- Bi<sub>2</sub>O<sub>2</sub>ClBr, two-dimensional (2D) nanosheet: DFT-LDA ionization potential 7.34 eV
- Zn<sub>4</sub>CdS<sub>3</sub>Se<sub>2</sub> in R3m, no. 160: r2SCAN meta-GGA mean density of states in a window of roughly ±0.2 eV centred on E<sub>F</sub> 0.127 states/eV per atom
- CrB<sub>3</sub> in R-3m, no. 166: HSE06 hybrid DFT (remark: doubtful: it includes the strain energy of another functional's geometry) formation energy -0.04 eV/atom
- CoNi<sub>4</sub>Al<sub>5</sub> in P3m1, no. 156, at 4 GPa: r2SCAN meta-GGA net magnetic moment μ 0.20 μ_B/atom